crystal & symmetry & system & functional & remark & result \\
\hline
ordered CdSnSe1.5Te0.5 & P4mm & - & BEEF-vdW & - & density of states within about 0.4 eV of the Fermi level 0.191 states/eV per atom \\
GeMn2Ni3 & R-3m & V_Ge^× center, 24 atoms per supercell & DFT (PBEsol) & - & density of states within about 0.4 eV of the Fermi level 0.780 states/eV per atom; spin polarisation near the Fermi level -20.23 %; net spin moment of the cell 33.64 μB; largest spin moment on one atom 3.674 μB \\
FeNi2Pt & Pm & - & r2SCAN+rVV10 & - & density of states within about 0.4 eV of the Fermi level 0.765 states/eV per atom; spin polarisation near the Fermi level -59.82 %; largest spin moment on one atom 3.261 μB \\
HfSiW & Pnma & Sb_Si center, site fraction 1/8 & SCAN+rVV10 & - & density of states within about 0.4 eV of the Fermi level 0.415 states/eV per atom \\
Hf3S8V & P2/m & - & TM & - & density of states within about 0.4 eV of the Fermi level 0.258 states/eV per atom; spin polarisation near the Fermi level 75.12 %; largest spin moment on one atom 1.123 μB \\
Ca4Se5Y & I4/m & - & vdW-DF-C09 & - & density of states within about 0.4 eV of the Fermi level 0.251 states/eV per atom \\
Zr6CN2 & P-31m & neutral N vacancy, 27-atom cell & DFT (LDA) & - & density of states within about 0.4 eV of the Fermi level 0.884 states/eV per atom \\
Se4V5 & I4/m & Sb_V center (12-fold site), site fraction 1/15 & DFT (PBEsol) & - & density of states within about 0.4 eV of the Fermi level 0.861 states/eV per atom \\
Ba4CuIrZn2 & P-6m2 & V_Cu^× center, 32 atoms per supercell & optPBE-vdW & - & density of states within about 0.4 eV of the Fermi level 0.825 states/eV per atom \\
AlLuPt & Pnma & - & hybrid DFT (HSE06) & - & density of states within about 0.4 eV of the Fermi level 0.346 states/eV per atom \\
ordered W0.25Mo0.75P1.5As0.5 & Cm & W_As^× center (next to 3 Mo and 1 P), 36 atoms per supercell & DFT (r2SCAN) & - & density of states within about 0.4 eV of the Fermi level 0.241 states/eV per atom \\
C3Hf2Ta2 & R3m & V_Ta^× center (3-fold site), 28 atoms per supercell & hybrid DFT (HSE06) & doubtful: the average over energy may be far from the value at the Fermi level itself, and can even change the other way & density of states within about 0.4 eV of the Fermi level 0.300 states/eV per atom \\
NbS8Ta2W & P3m1 & - & BEEF-vdW & - & density of states within about 0.4 eV of the Fermi level 0.508 states/eV per atom \\
GaGe3Ni4Sc2 & P-4m2 & In_Ge center (4-fold site), site fraction 1/12 & DFT (PBEsol) & - & density of states within about 0.4 eV of the Fermi level 0.655 states/eV per atom \\
Cu2La2O5 & Pbam & Be_Cu center, site fraction 1/8 & DFT (r2SCAN) & - & density of states within about 0.4 eV of the Fermi level 0.217 states/eV per atom \\
ordered PtS0.25Se1.25Te0.5 & Pm & - & r2SCAN+D3(BJ) & doubtful & density of states within about 0.4 eV of the Fermi level 0.252 states/eV per atom \\
antiperovskite InNNi3 & - & - & DFT (r2SCAN) & - & density of states within about 0.4 eV of the Fermi level 0.402 states/eV per atom \\
Al7CoNi3Rh3 & P1 & - & r2SCAN-L & - & density of states within about 0.4 eV of the Fermi level 0.509 states/eV per atom \\
TaNb2Ru5 & Pbam & W substituting for Ta, 1 in 4 & DFT (r2SCAN) & - & density of states within about 0.4 eV of the Fermi level 0.492 states/eV per atom \\
As2Ir2Sr & I4/mmm & Al_As center, site fraction 1/10 & DFT (r2SCAN) & - & density of states within about 0.4 eV of the Fermi level 0.385 states/eV per atom \\
A15 AlV3 & - & Re_Al center, 25% Re substitution & r2SCAN+SOC & - & density of states within about 0.4 eV of the Fermi level 1.107 states/eV per atom \\
Cu3Ti & Fm-3m & - & r2SCAN-L & - & density of states within about 0.4 eV of the Fermi level 0.701 states/eV per atom \\
D024 Pt3Ti & P6_3/mmc & - & r2SCAN+SOC & - & density of states within about 0.4 eV of the Fermi level 0.502 states/eV per atom \\
CoRb2Se2 & Ibam & Fe_Co center, site fraction 1/6 & DFT (PBEsol) & not the ground state & density of states within about 0.4 eV of the Fermi level 0.543 states/eV per atom; spin polarisation near the Fermi level -66.56 %; net spin moment of the cell 19 μB; largest spin moment on one atom 3.306 μB \\
famatinite (Cu3S4Sb) & - & Re_Cu center (site 1 of 2), site fraction 1/12 & DFT (r2SCAN) & - & density of states within about 0.4 eV of the Fermi level 0.330 states/eV per atom \\
CGaNSc3 & P-3m1 & Cd_Ga center, site fraction 1/6 & r2SCAN+D3(BJ) & - & density of states within about 0.4 eV of the Fermi level 0.521 states/eV per atom \\
CrIr3 & Pmmn & neutral Ir vacancy (site 1 of 2), 32-atom cell & r2SCAN+rVV10 & - & density of states within about 0.4 eV of the Fermi level 0.781 states/eV per atom; spin polarisation near the Fermi level 21.22 %; net spin moment of the cell 6.53 μB; largest spin moment on one atom 1.970 μB \\
GeRh2SiSr & I4mm & V_Ge^× center, 25 atoms per supercell & DFT (PBEsol) & - & density of states within about 0.4 eV of the Fermi level 0.406 states/eV per atom \\
Al3FeZr2 & P6_3/mmc & Ni_Al center, site fraction 1/18 & DFT (r2SCAN) & not the ground state & density of states within about 0.4 eV of the Fermi level 0.703 states/eV per atom; spin polarisation near the Fermi level 3.20 %; net spin moment of the cell 6.371 μB; largest spin moment on one atom 2.228 μB \\
A15 Nb3Te & - & Li_Nb center, site fraction 1/24 & DFT (r2SCAN) & - & density of states within about 0.4 eV of the Fermi level 0.528 states/eV per atom \\
S8Ta2VW & Imm2 & - & DFT (LDA) & - & density of states within about 0.4 eV of the Fermi level 0.555 states/eV per atom \\
BiGaGe3Te6 & Cm & V_Te^× center (site 2 of 6), 33 atoms per supercell & r2SCAN+rVV10 & - & density of states within about 0.4 eV of the Fermi level 0.296 states/eV per atom \\